First-principles data

We ran Boltzmann transport with scattering in proportion to the density of states (r2SCAN's bands fitted to HSE06's, with spin-orbit coupling) on Ca2FeH6Pd (space group #12) and found that its Seebeck coefficient at 600 K and an electron concentration of 10²¹ cm⁻³ with a scattering rate proportional to the density of states is -50 uV/K and its thermoelectric power for 10²¹ holes/cm³ at 600 K assuming a relaxation time inversely proportional to the density of states is 115 uV/K.